With DFT-PBEsol, we obtain for Sn2GeSiO8 (space group P2/m, No. 10) a volume of 10.4 Å³ per atom.
With DFT-r2SCAN, we obtain for a neutral V vacancy in PbBiVO5 (space group P-1) (32-atom cell, from the pure elements) a formation energy of 13.29 eV.
Calculations on a 2D sheet of TiV2Se6 with MS-B86bl yield a work function of 5.25 eV.
Calculations on the (100) face of Ge5Si (space group P2_1/m, No. 11) (H-capped slab of thickness 13.8 Å) with DFT-r2SCAN yield a surface energy relative to the bulk and H2 molecules of 0.467 J/m².
Calculations on neutral Cu at an interstitial site (Cu_{i}) in Ba2SrReO6 (space group C2/m, No. 12) (supercell of 30 atoms) with r²SCAN+rVV10 (remark: doubtful: a missing or small moment may come from starting with too little spin, or none) yield a spin polarisation near the Fermi level of 27.14 %, a net spin moment of the cell of 1.186 μB and a largest spin moment on one atom of 0.671 μB.
Calculations on BaSrSb2O7 (space group Amm2, No. 38) with MACE-MPA-0 (machine-learned potential) yield an elastic Debye temperature of 375.5 K.
Calculations on HfH2Se2 (space group C2/m) with DFT-HSE06 yield a calculated band gap of 1.37 eV.
Calculations on the (010) face of Mg4CuIn (space group C2/c, No. 15) (12.4 Å thick) with MACE-MPA-0 (machine-learned potential) yield a surface energy of 0.48 J/m².